Computed values

We ran CCSD(T)//ωB97X-D3(BJ) on the gas-phase dissociative electron attachment e⁻ + tmeda → (CH3)2NCH2CH2⁻ + NMe2 (parent molecule: tetramethylethylenediamine) (remark: not checked against measurements) and found that its thermodynamic energy threshold E_thr at 0 K is 3.06 eV.

We ran rev-vdW-DF2 on breakdown of RuO3(OH) already adsorbed on ruthenium (0001) into RuO3* and OH* (remark: this method puts whole depositions too far uphill) and found that its reaction energy at infinite separation of the adsorbed species is -0.39 eV.